Simulation summary

## gaseous SiF4(NH2Me)
PBE0-D3(BJ) results
distance from the central Si to the ligand F atom: 1.601 Å
distance from the central Si to the ligand N atom: 2.049 Å
q_IAO of the central Si: 2.03 e
Bader charge of the central Si atom: 3.33 e

## gaseous SiFI3⁻, doublet, anion of: fluorotriiodosilane
ωB97X-D3(BJ) results
r(Si-F): 1.620 Å
shortest central atom–ligand distance d(Si–I): 2.514 Å
longest Si–I distance from the central atom to a ligand: 2.635 Å
narrowest F–Si–I angle: 96 °
largest F–Si–I bond angle: 101 °
minimum bond angle θ(I–Si–I): 106 °